Computed values

| Formula | Space group | Case | Functional | Remark | Average volume per atom [Å³ per atom] |
|---|---|---|---|---|---|
| WCrO4 | Immm | - | DFT-PBEsol | doubtful: the cell's symmetry or starting geometry may have kept it from a lower structure | 10.3 |
| ordered InP0.25As0.25Sb0.5 | Pmm2, no. 25 | at a pressure of 1.5 GPa | r2SCAN+D3(BJ) | - | 29.7 |
| ordered Sn0.125Ge0.25Si0.625 | Pmm2, no. 25 | (100) biaxial strain, ε = -2.4% | OFR2 | - | 21.4 |
| pyrite-type SiN2 | - | uniaxially strained by +1% along [111] | r2SCAN+D3(BJ) | - | 7.3 |
| MgPt2In | P4/mmm, no. 123 | - | DFT (LDA) | - | 16.2 |
| AlB2-type NbB2 | P6/mmm, no. 191 | - | DFT-PBEsol | - | 9.1 |
| ordered In0.25Ga0.75As0.75Sb0.25 | P3m1, no. 156 | - | DFT-PBEsol | - | 25.5 |
| LaPdAuAg | R3m, no. 160 | - | hybrid DFT (HSE06) | - | 22.5 |
| TiWPtAl3 | Amm2, no. 38 | uniaxially strained by -3% along [010] | PET-MAD-S 1.6 (machine-learned potential) | - | 15.0 |
| Sn3C | R-3m, no. 166 | - | DFT-PBEsol | - | 22.4 |
| Cd2HgZnSe4 | P-4m2 | - | Stillinger-Weber (force field) | - | 26.5 |
| PbZnS2 | Pmn21, no. 31 | - | hybrid DFT (HSE06) | - | 26.1 |